We ran optB88-vdW//rev-vdW-DF2 on Mo(CH3C(CH2)(CH3)N)((CH3)3CN)(N(CH3)2)2 adsorbed on Si-terminated tetragonal MoSi2(112) (remark: the same calculation in rev-vdW-DF2 missed its lab check) and found that its formation energy referenced to solid Mo and gas-phase CH4, NH3 and H2 is 6.99 eV.
When BCl2/W(110) is calculated with rev-vdW-DF2 (remark: this method missed its lab check; some starts fell apart, so it may be short-lived), the formation energy taking HCl(g), BH3(g) and H2(g) as reference states is -3.43 eV.
When CHCHCHCO/Ru(0001) is calculated with RPBE//rev-vdW-DF2 (remark: the same calculation in rev-vdW-DF2 missed its lab check), the formation energy taking CH4(g), H2O(g) and H2(g) as reference states is 5.20 eV.
When TiCp(NH) adsorbed on N/Ti-terminated TiN(100) is calculated with optB88-vdW//rev-vdW-DF2 (remark: the same calculation in rev-vdW-DF2 missed its lab check), the formation energy referenced to solid Ti and gas-phase CH4, NH3 and H2 is 3.31 eV.
When AlHCl* on Al/Co-terminated CoAl(110) is calculated with rev-vdW-DF2 (remark: this method missed its lab check), the ΔE_f vs. Al(s) and HCl(g) is -3.18 eV.
We ran rev-vdW-DF2 on SiH2Cl adsorbed on Si-terminated CoSi2(111) (remark: this method missed its lab check) and found that its formation energy taking SiH4(g), HCl(g) and H2(g) as reference states is -1.74 eV.
We ran RPBE//rev-vdW-DF2 on SiCl2SiCl3(ads) on NiSi2(111) with Si termination (remark: the same calculation in rev-vdW-DF2 missed its lab check) and found that its formation energy taking HCl(g), SiH4(g) and H2(g) as reference states is -3.41 eV.
When oxygen vacancy near the a-HfO2/a-InGaZnO4 interface (0.0 Å into the amorphous HfO2 from interface 1, at a site bonded to 2 Hf + 1 In + 1 Zn, Fermi level at the VBM of amorphous InGaZnO4, against O2 molecules) is calculated with HISS (remark: one site in one model; includes a wider rearrangement of the stack; not converged with the cell's size; not checked against measurements), the formation energy (q = +1) is 0.15 eV.
When cyclo[CCCH2CH2CCCH2CH] adsorbed on Ir(211) is calculated with optB88-vdW//rev-vdW-DF2 (remark: the same calculation in rev-vdW-DF2 missed its lab check), the E_form using CH4 gas and H2 gas as references is 6.98 eV.
We ran optB88-vdW//rev-vdW-DF2 on CH3CO/Rh(111) (remark: the same calculation in rev-vdW-DF2 missed its lab check) and found that its formation energy taking CH4(g), H2O(g) and H2(g) as reference states is 1.35 eV.
We ran r²SCAN+rVV10//rev-vdW-DF2 on CH2OH adsorbed on Mo(110) precovered with 6.2 Br per nm² (1.12 nm² cell) (remark: the same calculation in rev-vdW-DF2 missed its lab check on clean surfaces) and found that its formation energy taking CH4(g), H2O(g) and H2(g) as reference states is 1.04 eV and its ΔE_ads relative to the clean surface (positive = weaker adsorption) is 0.57 eV.
When Ta(NH2)Br on N-terminated ε-TaN(10-11) is calculated with r²SCAN+rVV10//rev-vdW-DF2 (remark: the same calculation in rev-vdW-DF2 missed its lab check), the formation energy referenced to solid Ta and gas-phase HBr, NH3 and H2 is -3.54 eV.
When CH3CHI adsorbed on Cu(111) is calculated with optB88-vdW//rev-vdW-DF2 (remark: the same calculation in rev-vdW-DF2 missed its lab check), the formation energy taking CH4(g), HI(g) and H2(g) as reference states is 1.38 eV.
When Ru(tmm)(CO) adsorbed on Ru/Si-terminated CsCl-type RuSi(110) (tmm: trimethylenemethane) is calculated with r²SCAN+rVV10//rev-vdW-DF2 (remark: the same calculation in rev-vdW-DF2 missed its lab check), the formation energy referenced to solid Ru and gas-phase CH4, H2O and H2 is 5.64 eV.
When surface-bound MoON on (001)-oriented, Mo/N-terminated beta-phase Mo2N is calculated with rev-vdW-DF2 (remark: this method missed its lab check), the formation energy referenced to solid Mo and gas-phase NH3, H2O and H2 is -0.38 eV.
We ran HISS on chlorine substituting for oxygen in amorphous InGaZnO4 with a low density of 5.53 g/cm³ (Fermi energy at the conduction band edge, ½Cl2 and ½O2 reference states, O site formerly bound to Ga (1.85 Å), Zn (1.93 Å), In (2.14 Å)) (remark: a learned potential made the glass; not checked against measurements; one site in one model; the ion has left its site, so it's more like an interstitial near a neutral vacancy; includes a lasting rearrangement of the glass) and found that its defect formation energy, q = -1 is 1.67 eV.
We ran HSE06 (relaxed in HSE06) on interstitial O in amorphous In-Ga-Zn-O with an In:Ga:Zn atomic ratio of 1:3:6 (at a site where it rests at charge 0 as a peroxide ion, with O bonded to Zn at 1.92 Å, Zn at 1.95 Å, Zn at 2.24 Å, and O bonded to Zn at 1.98 Å, Zn at 2.10 Å, Fermi level at the conduction band minimum, against ½O2) (remark: a learned potential made the glass; not checked against measurements, and a related check on crystals missed; one site in one model) and found that its defect formation energy, q = 0 is 1.18 eV.
When an O vacancy holding one H in amorphous In-Ga oxide (In:Ga = 3:1) (mean over sites, Fermi level at the conduction band minimum, against ½O2 and ½H2) is calculated with DD-PBE0 (remark: a learned potential made the glass; not checked against measurements), the defect formation energy, q = +1 is 3.24 eV.
When N_O in amorphous Ga-Zn oxide (Ga:Zn = 1:1) (O site, original bond lengths 1.80 Å (Ga), 1.85 Å (Zn), 1.96 Å (Zn), Fermi energy at the CBM, relative to ½N2 and ½O2) is calculated with DFT-HSE06 (remark: a learned potential made the glass; not checked against measurements, and a related check on crystals missed; a single hole may be bound too weakly; one site in one model), the defect formation energy, q = 0 is 4.63 eV.
We ran RPBE//rev-vdW-DF2 on SiCl2F adsorbed on the Si-terminated HfSi(210) surface (b < c < a) (remark: the same calculation in rev-vdW-DF2 missed its lab check) and found that its energy of formation from HF(g), SiH4(g), HCl(g) and H2(g) is -3.36 eV.
We ran RPBE//rev-vdW-DF2 on SiCl2OCH3 adsorbed on Si-terminated TaSi2(10-12) (remark: the same calculation in rev-vdW-DF2 missed its lab check) and found that its E_form relative to CH4, H2O, SiH4, HCl and H2 gases is -1.22 eV.
When H interstitial near the amorphous HfO2/amorphous In3GaZn2O8 interface (6.3 Å from interface 1 in a-In3GaZn2O8, bonded to 1 O for q = +1 and to 2 In for q = -1, E_F at the VBM of a-In3GaZn2O8, relative to H2 molecules) is calculated with DFT-r2SCAN (remark: one site in one model; not checked against measurements), the formation energy (q = +1) is -1.80 eV and the formation energy (q = 0) is 2.07 eV.
We ran HISS on N_O in amorphous In-Ga oxide (In:Ga = 1:5) (O site with O–Ga bonds of 1.84, 1.90 and 1.98 Å before defect formation, ε_F at the CBM, μ = ½E(N2) and ½E(O2)) (remark: a learned potential made the glass; not checked against measurements, and a related check on crystals missed; a single hole may be bound too weakly; one site in one model) and found that its defect formation energy, q = 0 is 4.65 eV.
When Si(CH3)(OC(CH3)(CHC(CH3)(O))) adsorbed on Ni(111) is calculated with rev-vdW-DF2 (remark: this method missed its lab check), the energy of formation from CH4(g), SiH4(g), H2O(g) and H2(g) is 2.70 eV.